First-principles data

## 4H polytype SiC(11-20), adsorbed Cl coverage 3.7 nm⁻² on the initially clean surface, removal of one surface atom as SiCl(g), 1.07 nm^2 surface supercell
rev-vdW-DF2//r2SCAN+rVV10 results
remark: not checked against measurements; an upper bound
energy cost of removal at the easiest site found, with any ligands abstracted from the surface: 4.61 eV

## Ge(111) surface with each top-layer Ge bonded to one Cl, after 14.4 O/nm² are adsorbed, removal of one surface atom as GeCl2(g), 1.25 nm^2 surface supercell
rev-vdW-DF2//r2SCAN+rVV10 results
remark: not checked against measurements; a rebuilt layer, which a real surface needn't reach; an upper bound
energy cost of removal at the easiest site found, with any ligands abstracted from the surface: 1.41 eV

## F-covered Ag(111) at a coverage of 6.9 F atoms/nm², starting from the clean surface, removal of one surface atom as Ag(g), 0.86 nm^2 surface supercell
rev-vdW-DF2//r2SCAN+rVV10 results
remark: not checked against measurements; an upper bound
energy cost of removal at the easiest site found, with any ligands abstracted from the surface: 2.95 eV

## diamond(100)-(2×1), with one H on each dimer atom, after replacing 1.0 H per nm² by Br, removal of one surface atom as CBr(g), 1.01 nm^2 surface supercell
HSE06//r2SCAN+rVV10 results
remark: not checked against measurements; an upper bound
energy cost of removal at the easiest site found, with any ligands abstracted from the surface: 9.58 eV

## initially bare Co(0001), after adsorbing 14.3 Cl per nm², removal of one surface atom as CoCl2(g), 0.63 nm² cell
RPBE//r2SCAN+rVV10 results
remark: not checked against measurements; a rebuilt layer, which a real surface needn't reach; an upper bound; its electronic state is in doubt
energy cost of removal at the easiest site found, with any ligands abstracted from the surface: 0.28 eV

## N-covered Si(100) at 10.2 N atoms/nm², starting from the clean p(2×2) buckled-dimer surface, removal of one surface atom as Si(g), 1.18 nm^2 surface supercell
rev-vdW-DF2//r2SCAN+rVV10 results
remark: not checked against measurements; a rebuilt layer, which a real surface needn't reach; an upper bound
energy cost of removal at the easiest site found, with any ligands abstracted from the surface: 3.88 eV

## initially bare InP(110), after adsorbing 16.3 Br per nm², removal of one surface atom as PBr3(g), 1.47 nm² cell
rev-vdW-DF2//r2SCAN+rVV10 results
remark: not checked against measurements; a lower structure may exist; a rebuilt layer, which a real surface needn't reach; an upper bound
energy cost of removal at the easiest site found, with any ligands abstracted from the surface: 0.29 eV

## rearranged NH2/NH-terminated amorphous Si3N4 after adsorption of 1.7 HCl/nm², removal of one surface atom as NH3(g), 1.16 nm^2 surface supercell
HSE06//r2SCAN+rVV10 results
remark: not checked against measurements; a rebuilt layer, which a real surface needn't reach; an upper bound; one patch of a glass that a learned potential made; the starting surface has a lower form
energy cost of removal at the easiest site found, with any ligands abstracted from the surface: 1.36 eV

## rearranged form of hydroxylated tetragonal SrTiO3(001), SrO-ended, with OH that bridge two Sr and lattice OH, after adsorbing 6.6 HF per nm², removal of one surface atom as TiF4(g), 1.21 nm² cell
r2SCAN+rVV10 results
remark: not checked against measurements; a rebuilt layer, which a real surface needn't reach; an upper bound
energy cost of removal at the easiest site found, with any ligands abstracted from the surface: 6.99 eV

## rearranged form of hydroxylated hexagonal La2O3(0001), with OH, after adsorbing 5.0 HCl per nm², removal of one surface atom as LaCl3(g), 1.20 nm² cell
HSE06//r2SCAN+rVV10 results
remark: not checked against measurements; a rebuilt layer, which a real surface needn't reach; an upper bound
energy cost of removal at the easiest site found, with any ligands abstracted from the surface: 5.12 eV

## initially bare Rh(100), after adsorbing 0.9 H per nm², removal of one surface atom as Rh(g), 1.15 nm² cell
RPBE//r2SCAN+rVV10 results
remark: not checked against measurements; an upper bound
energy cost of removal at the easiest site found, with any ligands abstracted from the surface: 5.46 eV

## O-covered Pd(111) at a coverage of 3.8 O atoms/nm², starting from the clean surface, removal of one surface atom as PdO(g), 0.79 nm^2 surface supercell
RPBE//r2SCAN+rVV10 results
remark: not checked against measurements; an upper bound; its electronic state is in doubt; r2SCAN+rVV10's magnetism here may be an artefact
energy cost of removal at the easiest site found, with any ligands abstracted from the surface: 4.26 eV

## α-quartz SiO2(0001) carrying 9.7 F/nm², where 1.4 O/nm² were each replaced by 2 F, removal of one surface atom as SiF4(g), 1.44 nm^2 surface supercell
r2SCAN+rVV10 results
remark: not checked against measurements; an upper bound
energy cost of removal at the easiest site found, with any ligands abstracted from the surface: 2.06 eV

## Cl-covered Au(111) at a coverage of 13.7 Cl atoms/nm², starting from the clean surface, removal of one surface atom as AuCl(g), 0.87 nm^2 surface supercell
rev-vdW-DF2//r2SCAN+rVV10 results
remark: not checked against measurements; a rebuilt layer, which a real surface needn't reach; an upper bound
energy cost of removal at the easiest site found, with any ligands abstracted from the surface: 2.60 eV